DFT results

With hybrid DFT (HSE06), we obtain for Cu5O4F (#2) a volume of 12.6 A^3/atom.
Calculations on InPaO4 (Pbcn) with DFT (r2SCAN) yield a volume of 14.1 A^3/atom.
With AFQMC on the volume (with the RPA's size correction), we obtain for sodium silver scandium selenide (NaAgSc2Se4) (#166) a volume from auxiliary-field quantum Monte Carlo of 22.19 A^3/atom, a volume correction ΔV/V from AFQMC of -1.4 % and an auxiliary-field QMC bulk modulus B of 59 GPa.
With r²SCAN+U+rVV10, we obtain for delafossite cuprous ferrite (#166) a crystal density of 5.56 g cm⁻³ and an energy relative to competing phases of 23 meV/atom. As measured, it has a density of 5.52 g/cm³ (delafossite, calculated from cell of artificial material, X-ray density).
Calculations on Ti5Co2Pd13 (C2/m) with DFT (r2SCAN) yield a G-modulus of 85 GPa and an elastic modulus of 222 GPa.
Calculations on zirconium selenide (Zr3Se5) (#2) (no spin) with r²SCAN+rVV10 yield a volume of 24.1 A^3/atom.
With DFT (r2SCAN), we obtain for low-cristobalite AlPO4 (C2221) a computed minimum direct band gap of 6.31 eV.
Calculations on magnesium vanadium oxide (MgVO2) (#59) with r²SCAN+U yield a magnetic moment of 0.00 μ_B/atom.
With PBEsol+DMFT at 600 K with a fixed double counting, paramagnetic, we obtain for CrCoAl2 intermetallic (#123) (double counting: fixed, bands: pbesol, kelvin: 600) a gap in the paramagnetic DMFT spectral function of 0.0 eV, a maximum single-axis long-lived local moment of the paramagnetic phase from DMFT of 2.41 Bohr magnetons and a max. local √⟨m_z²⟩ (DMFT) of 2.96 Bohr magnetons.
Calculations on Cr2InAs3 (Pmm2) with r²SCAN+rVV10 yield a crystal density of 6.12 g cm⁻³, an energy relative to competing phases of 106 meV/atom, an energy of cohesion of 3.51 eV atom⁻¹ and a DOS at the Fermi level of 0.25 per eV per atom.
With r²SCAN+rVV10, we obtain for the (11-26) surface plane of mercury rhenium chloride (HgReCl6) (#163) a surface energy of 0.20 J/m^2.
Calculations on LiMnC (Pbcm) with DFT (r2SCAN) yield a computed E_gap of 0.00 eV.
Calculations on the (10-12) surface plane of hafnium manganese silicide (Hf2Mn3Si) (#194) with DFT (r2SCAN) yield a work function φ of 3.65 eV.
Calculations on Ga2Se2S (#9) with hybrid DFT (HSE06) yield a computed minimum direct band gap of 2.72 eV and a computed electronic band gap E_g with SOC included of 2.65 eV.
With r²SCAN+rVV10, we obtain for NbCo2As3 (C2/m) a heat of formation of -0.27 eV atom⁻¹.
With DFT (r2SCAN), we obtain for CuSc2O4 (P21/c) a largest local moment of 0.65 Bohr magnetons, a saturation magnetic polarisation J_s of 0.00 T and a lowest energy among non-FM spin configurations, referenced to FM of -4 meV per magnetic atom.